Within DFT (r2SCAN), NiRh₂Ir (Pmmm) is found to have a density of states at the Fermi level with spin-orbit coupling of 1.14 per eV per atom and a binding energy per atom relative to free atoms (SOC included) of 5.37 eV per atom.

Zr₄CuSi (P4/mcc) was studied in DFT (r2SCAN), where its absolute value of the nuclear quadrupole coupling constant of copper equals 9.64 MHz, its frequency of the uppermost Cu NQR line equals 4.82 MHz, its zz component of the Si electric-field-gradient tensor in its principal axis system equals 4.51 ×10²¹ V/m² and its Si quadrupolar asymmetry parameter η_Q equals 0.00.

BaSr2 (Cmcm) was studied in DFT (r2SCAN), where its bulk modulus B equals 11 GPa.

Hf₂Ni₃Ga₅ (Cmc2₁) was studied in DFT (r2SCAN), where its cell volume per atom equals 14.7 Å^3/atom.

MgGa₂Ge (P4/mmm) was studied in DFT (r2SCAN), where its zz component of the Mg electric-field-gradient tensor in its principal axis system equals 0.37 ×10²¹ V/m², its Mg quadrupolar asymmetry parameter η_Q equals 0.00, its absolute value of the nuclear quadrupole coupling constant of magnesium equals 1.79 MHz, its frequency of the uppermost Mg NQR line equals 0.537 MHz, its zz component of the Ga electric-field-gradient tensor in its principal axis system equals -1.93 ×10²¹ V/m² and its Ga quadrupolar asymmetry parameter η_Q equals 0.43.

K₃Sr₂AmO₆ (C2/m) was studied in DFT (r2SCAN), where its cell volume per atom equals 17.4 Å^3/atom.

K₈Au₂OSe (Cmmm) was studied in DFT (r2SCAN), where its cell volume per atom equals 41.5 Å^3/atom.

Within r2SCAN+U, Mn₆OF₁₁ (Cm) is found to have a CBM effective mass of 2.50 m_e.